First-principles data

| Formula | Symmetry | System | Functional | Remark | Substitution energy [eV] |
|---|---|---|---|---|---|
| indium(II) telluride-II | - | lutetium atom occupying an indium lattice site, 1 in 16 | PBEsol | - | -1.87 |
| MnAu7 | C2/m, #12 | nickel atom occupying a manganese lattice site, 1 in 4 | r2SCAN | doubtful | 1.36 |
| NbW3CN3 | P-6m2, #187 | antimony atom occupying a tungsten lattice site, 1 in 9 | PBEsol | - | 4.54 |
| Rb2Mn3O4 | P-1, #2 | aluminum atom occupying a manganese lattice site (site 2 of 2), 1 in 12 | r2SCAN | not the ground state | -2.31 |
| CaZnHf2N4 | Cmcm | Li substituting for Zn, 1 in 4 | r2SCAN+SOC | - | -0.19 |
| Pt2PdAl | Fmmm | Ga substituting for Al, 1 in 8 | HSE06 | - | 0.88 |
| cubic niobium(IV) carbide | - | lead atom occupying a niobium lattice site, 1 in 16 | HSE06 | doubtful: it includes the strain energy of another functional's geometry | 8.23 |
| chalcopyrite magnesium germanium diphosphide | - | gold atom occupying a magnesium lattice site, 1 in 10 | mBEEF | doubtful: it includes the strain energy of another functional's geometry | 1.91 |
| LiSr3Ru2O9 | P-3, #147 | calcium atom occupying a strontium lattice site (site 1 of 2), 1 in 9 | vdW-DF2 | doubtful: it includes the strain energy of another functional's geometry | 0.44 |
| strontium hafnium oxide | Cmcm, #63 | sodium atom occupying a strontium lattice site (8-fold site), 1 in 8 | r2SCAN+SOC | - | 5.15 |
| Ga3AlAs4 | P3m1 | Te substituting for As (site 6 of 8), 1 in 24 | LDA | doubtful: it includes the strain energy of another functional's geometry | 0.87 |
| KLaTa2O6 | Fm-3m, #225 | strontium atom occupying a potassium lattice site, 1 in 4 | PBEsol | - | -0.54 |
| HfTa5C6 | P-3m1, #164 | scandium atom occupying a hafnium lattice site, 1 in 4 | PBEsol | - | 0.18 |
| KBrF6 | R-3m | Cs substituting for K, 1 in 8 | HSE06 | - | -0.13 |
| BaPtZn3 | I4mm | In substituting for Zn (5-fold site), 1 in 15 | r2SCAN | - | -0.22 |
| SrMg2Bi2 | P-1 | Y substituting for Sr, 1 in 5 | LDA | doubtful: it includes the strain energy of another functional's geometry | 1.40 |
| Ti4VN4 | I4/m, #87 | manganese atom occupying a vanadium lattice site, 1 in 4 | MS0 | doubtful: it includes the strain energy of another functional's geometry | 0.90 |
| Sr2SnO4 | Cmce | Cu substituting for Sn, 1 in 4 | PBEsol | - | 5.05 |
| Ta3B4 | Immm | Pd substituting for Ta (7-fold site), 1 in 15 | PBEsol | - | 2.35 |
| K3HWOS4 | Pmn21 | I substituting for S (site 2 of 3), 1 in 16 | r2SCAN | - | 0.59 |
| cubic dititanium carbide | - | yttrium atom occupying a titanium lattice site, 1 in 32 | PET-MAD-S 1.6 (machine-learned potential) | - | 1.79 |
| Ca2MgZnBi4 | C2, #5 | gold atom occupying a zinc lattice site, 1 in 4 | r2SCAN+SOC | doubtful: it includes the strain energy of another functional's geometry | -0.59 |
| K3H2F | I4/mmm, #139 | oxygen atom occupying a fluorine lattice site, 1 in 9 | r2SCAN+D3(BJ) | - | 4.13 |
| L12 Ni3Sn | Pm-3m, #221 | vanadium atom occupying a tin lattice site, 1 in 8 | vdW-DF3-opt1 | doubtful: it includes the strain energy of another functional's geometry | -0.26 |
| BaInSnH | P3m1, #156 | lead atom occupying an indium lattice site, 1 in 9 | PET-OMat-S (machine-learned potential) | - | 0.80 |
| Al6C3N2 | R-3m, #166 | molybdenum atom occupying an aluminum lattice site (next to 3 C), 1 in 18 | PET-OMat-S (machine-learned potential) | - | 2.07 |
| Ca4MgIn3 | R-3m, #166 | silver atom occupying a magnesium lattice site, 1 in 4 | HSE06 | - | -0.18 |
| Ga6AlP2As5 | Cm, #8 | selenium atom occupying a phosphorus lattice site (next to 1 Al and 3 Ga), 1 in 6 | LDA | doubtful: it includes the strain energy of another functional's geometry | 0.62 |
| Cs2LaLuS4 | P-3m1 | Hf substituting for La, 1 in 4 | LDA | doubtful: it includes the strain energy of another functional's geometry | 1.31 |
| MgCd2Se3 | P1, #1 | nitrogen atom occupying a selenium lattice site (site 1 of 6), 1 in 12 | SevenNet-0+D3(BJ) (machine-learned potential) | - | 2.38 |
| Sc2Ni4GaGe3 | P-4m2, #115 | indium atom occupying a germanium lattice site (4-fold site), 1 in 12 | r2SCAN-L | doubtful: it includes the strain energy of another functional's geometry | 0.87 |
| γ-titanium monoaluminide | P4/mmm, #123 | potassium atom occupying a titanium lattice site, 1 in 16 | PBEsol | - | 4.31 |